First-principles data

Crystal  System  Theory  Solute-to-nearest-Ru distance for the W solute [angstrom]  net atomic charge of the W solute (Bader) [e]  V_Vor(W solute) [Å³]
W atom at the [1-210]-axis symmetric tilt grain boundary on the (10-13) plane of hcp Ru  most stable solute configuration, Γ = 1/0.67 atoms/nm²  r²SCAN  2.72  0.89  14.8